r2SCAN+rVV10 gives CsGa3S5 (space group P21/c) (evaluated at temperature T = 300 K) a κL,a of 0.60 W m⁻¹ K⁻¹, a κph ∥ b of 1.0 W m⁻¹ K⁻¹ and a lattice thermal conductivity along the c axis of 1.3 W m⁻¹ K⁻¹.
r2SCAN predicts that Sr2MgAu4Al3 (space group P-4m2) has a plasma frequency of 4.7 eV, a root-mean-square Fermi velocity of 0.60 ×10⁶ m/s, an electron–phonon coupling-weighted log-average phonon energy ħω_log of 8.3 meV, a root-mean-square phonon energy ħω_2 weighted by electron–phonon coupling of 15 meV, a product λ⟨ω²⟩ of electron-phonon coupling strength and mean-square phonon energy of 140 meV² and an energy below which phonons contribute 50% of the EPC constant λ of 7.3 meV.
r2SCAN gives LaHfNbO6 (space group P-31c) (remark: without LO-TO splitting) an ω_max(Γ) of 719 cm-1.
r2SCAN with spin–orbit coupling predicts that holes in CuAl2AsSe2 (space group I-4m2) (remark: The undoped crystal's own electrons and holes change the coefficient by 10 μV/K or more up to 10¹⁸ per cm³ at 900 K, and the second set's often at heavier doping and lower temperature too. Those values hang on the gap, and on giving electrons and holes the same relaxation time. r2SCAN usually makes a gap too narrow. HSE06 gives these bands a gap of 1.77 eV) has a Seebeck coefficient at 900 K and a carrier concentration of 1e+18 cm⁻³ of 722 μV/K, a Seebeck coefficient at 900 K and a carrier concentration of 1e+19 cm⁻³ of 565 μV/K, a Seebeck coefficient at 900 K and a carrier concentration of 1e+20 cm⁻³ of 369 μV/K and a Seebeck coefficient at 900 K and a carrier concentration of 1e+21 cm⁻³ of 187 μV/K.
r2SCAN+U predicts that ZnCo4O8 (space group C2/m) (evaluated at temperature T = 600 K) has an a-axis κph within one 100 nm crystallite of 6.1 W m⁻¹ K⁻¹, a κL ∥ b (within one 100 nm grain) of 6.7 W m⁻¹ K⁻¹ and a c-axis lattice thermal conductivity of a single 100 nm grain of 2.6 W m⁻¹ K⁻¹.
r2SCAN gives BaPdWO6 (space group P312) (evaluated at temperature T = 600 K) a cubic anharmonicity of the forces at classical thermal amplitudes as a percentage of the harmonic term of 23, a percent 4-phonon contribution to τ⁻¹ of heat-carrying phonons of 11 and a wave-like tunneling share of κL in percent of 17.
r2SCAN+rVV10 gives Sr5CaTe6 (space group C2/m) (evaluated at temperature T = 600 K) a lattice contribution to the thermal conductivity of 3.2 W m⁻¹ K⁻¹, an isotopically pure lattice thermal conductivity of 3.3 W m⁻¹ K⁻¹, a polycrystalline lattice thermal conductivity (100 nm grain size) of 2.5 W m⁻¹ K⁻¹, a lattice thermal diffusivity (D_lat) of 2.8 mm²/s, an isochoric heat capacity Cv of 1.14 MJ/(m³ K) and a heat-capacity-weighted anharmonic linewidth (% of frequency) of 2.6.
HSE06 predicts that double perovskite Sr2YbSbO6 has an optical permittivity ε_opt of 3.61, an index of refraction of 1.90, an optical birefringence of 0.009, a sub-bandgap reflectance of 0.096 and an optical polarizability of 15.3 Å³ per formula unit.
r2SCAN+rVV10 predicts that ordered SrSe0.25S0.75 (space group C2/m) (evaluated at temperature T = 600 K) has a cubic anharmonicity of the forces at classical thermal amplitudes as a percentage of the harmonic term of 25, a percent 4-phonon contribution to τ⁻¹ of heat-carrying phonons of 12 and a wave-like tunneling share of κL in percent of 6.
r2SCAN with spin–orbit coupling gives holes in rock salt lanthanum antimonide (space group Fm-3m) (remark: The undoped crystal's own electrons and holes change the coefficient by 10 μV/K or more up to 10²⁰ per cm³ at 300 K, up to 10²⁰ at 600 K and up to 10²⁰ at 900 K, and the second set's often at heavier doping and lower temperature too. Those values, of which some even have their sign reversed, hang on the overlap, and on giving electrons and holes the same relaxation time. r2SCAN can close a real gap. HSE06 gives these bands no gap) a Seebeck coefficient at 300 K and a carrier concentration of 1e+18 cm⁻³ of -14 μV/K, a Seebeck coefficient at 300 K and a carrier concentration of 1e+19 cm⁻³ of -14 μV/K, a Seebeck coefficient at 300 K and a carrier concentration of 1e+20 cm⁻³ of -8 μV/K and a Seebeck coefficient at 300 K and a carrier concentration of 1e+21 cm⁻³ of 40 μV/K.
r2SCAN with spin–orbit coupling gives AgScSnS4 (space group Imma) (remark: The undoped crystal's own electrons and holes change the coefficient by 10 μV/K or more up to 10¹⁹ per cm³ at 600 K and up to 10²⁰ at 900 K, and the second set's often at heavier doping and lower temperature too. Those values, of which some even have their sign reversed, hang on the gap, and on giving electrons and holes the same relaxation time. r2SCAN usually makes a gap too narrow. HSE06 gives these bands a gap of 0.92 eV) an intrinsic electrical conductivity in the a direction divided by the relaxation time at 300 K of 0.0015 ×10¹⁸ per Ω m s, an intrinsic electrical conductivity in the a direction divided by the relaxation time at 600 K of 0.15 ×10¹⁸ per Ω m s, an intrinsic electrical conductivity in the a direction divided by the relaxation time at 900 K of 0.84 ×10¹⁸ per Ω m s, an undoped conductivity σ along lattice vector b divided by scattering time τ at 300 K of 0.0016 ×10¹⁸ per Ω m s, an undoped conductivity σ along lattice vector b divided by scattering time τ at 600 K of 0.14 ×10¹⁸ per Ω m s and an undoped conductivity σ along lattice vector b divided by scattering time τ at 900 K of 0.80 ×10¹⁸ per Ω m s.
r2SCAN gives CaTi2O5 (space group Pmmn) (evaluated at temperature T = 600 K) an a-axis κph within one 100 nm crystallite of 4.3 W m⁻¹ K⁻¹, a κL ∥ b (within one 100 nm grain) of 2.7 W m⁻¹ K⁻¹ and a c-axis lattice thermal conductivity of a single 100 nm grain of 2.2 W m⁻¹ K⁻¹.